compound & symmetry & method & theoretical band gap [eV] & experimental value \\
\hline
rhombohedral YBiSc2B4O12 & R-3 & HSE & 5.45 & - \\
Lu7AgGe4O20 & C2/c & HSE & 2.37 & - \\
tetragonal Au4SrBaO8 & I-4 & HSE & 3.14 & - \\
SbO(PO4) & C2/c & QSGW & 7.43 & - \\
monoclinic B3As2P & Cc & HSE06+D3 & 1.80 & - \\
trigonal Cd3K2Te4 & P-3m1 & G0W0 with spin-orbit coupling & 2.10 & Cd3K2Te4 (phase not stated): band gap = 2.26 eV \\
monoclinic PtBe15Se16 & C2/m & r²SCANh & 0.52 & - \\
tetragonal Ga2BaSe4 & I422 & r²SCAN+rVV10 & 2.25 & - \\